Simulation summary

cubic PbSnCr6 (Pm-3, No. 200) by r2SCAN -> cell volume per atom 13.8 Å3/atom
monoclinic ordered GeSe0.75Te0.25 (Pm, No. 6), +1.6% axial strain in the [010] direction by HSE06 -> computed band-gap energy 1.06 eV